Simulation summary

crystal	symmetry	method	result
Ca6BiO8	Fm-3m, no. 225	r²SCAN	R at λ = 450 nm 14 %; R at λ = 550 nm 11 %; R at λ = 633 nm 10 %; R at λ = 650 nm 10 %
Y4FeAl	C2/m	r²SCAN	d(log moment)/d(log volume) 1.27; B 47.4 GPa
Ba2CaGa2O6	I4/mmm	r²SCAN	abs(CQ) for Ca 1.33 MHz; highest Ca NQR frequency 0.285 MHz; Ga-site Vzz 1.93 ×10²¹ V/m²; electric field gradient asymmetry η at the gallium nucleus 0.00; abs(CQ) for Ga 7.99 MHz; highest Ga NQR frequency 4.00 MHz
SrZn2GaGe	Imm2	r²SCAN	mean imaginary dielectric constant ε₂ due to interband transitions at wavelengths of 800 to 2500 nm 20
ScCoRuP2	I-4m2	r²SCAN	mean imaginary dielectric constant ε₂ due to interband transitions at wavelengths of 800 to 2500 nm 30
Sr10N5BrCl4	R-3m	r²SCAN	rate of change of the band gap with pressure -42.4 meV/GPa; theoretical dE_g/d ln V 2.23 eV; B 52.5 GPa
Ca2SnMoO6	P21/c, no. 14	r²SCAN shifted to the HSE06 gap	refractive index at 6° from [001] at a wavelength of 589 nm 1.64; 589 nm index of refraction with vibration direction approximately normal to (100) 2.23; refractive index at 589 nm for light polarized along b 2.64
GeS	Amm2, no. 38	r²SCAN+rVV10	distance between the nearest germanium and sulfur atoms 2.37 angstrom
Sc5CoRh2	Pbam, no. 55	r²SCAN	ΔHf -0.59 eV/atom
PaIrAl	P-62m, no. 189	r²SCAN	protactinium 6d occupation number per atom 3.2; occupied Pa 6d band center relative to the Fermi level -3.18 eV; protactinium 5f occupation number per atom 1.6; occupied Pa 5f band center relative to the Fermi level -1.59 eV; iridium 5d occupation number per atom 7.8; occupied Ir 5d band center relative to the Fermi level -3.46 eV
Ruddlesden-Popper Sr3Cr2O7	-	r²SCAN+U	avg. Bader vol. (Sr) 15.6 Å^3; avg. Bader vol. (Cr) 6.6 Å^3; avg. Bader vol. (O) 12.4 Å^3
BiTiRuO6	P312	r²SCAN	avg. Bader vol. (Bi) 17.5 Å^3; avg. Bader vol. (Ti) 6.8 Å^3; avg. Bader vol. (Ru) 9.9 Å^3; avg. Bader vol. (O) 13.3 Å^3
Sc2CoPtC	P4/mmm	r²SCAN	average Bader charge of Sc 1.70 e; average Bader charge of Co 0.13 e; average Bader charge of Pt -1.82 e; average Bader charge of C -1.71 e
NiCu2Ga8	C2/m, no. 12	r²SCAN	Ni-site Vzz -1.51 ×10²¹ V/m²; electric field gradient asymmetry η at the nickel nucleus 0.99; abs(CQ) for Ni 5.93 MHz; highest Ni NQR frequency 3.42 MHz; Cu-site Vzz 0.98 ×10²¹ V/m²; electric field gradient asymmetry η at the copper nucleus 0.95
Ra2CrN3	P-1, no. 2	r²SCAN+SOC	VB spin splitting 0.00 meV; VB spin-splitting coefficient α 0.00 eV Å; spin splitting of the conduction band 0.00 meV; spin-splitting parameter α of the conduction band 0.00 eV Å
Hf3Co2Cu	Cmmm, no. 65	r²SCAN	Co-site Vzz -0.27 ×10²¹ V/m²; electric field gradient asymmetry η at the cobalt nucleus 0.59; abs(CQ) for Co 2.75 MHz; highest Co NQR frequency 0.567 MHz; Cu-site Vzz 0.04 ×10²¹ V/m²